ScFe4P2 (P4_2/mnm, no. 136)
functional: r²SCAN
per cent change in a-axis length for a unit-cell volume change of 1 per cent: 0.43
% change in c per 1% change in cell volume: 0.15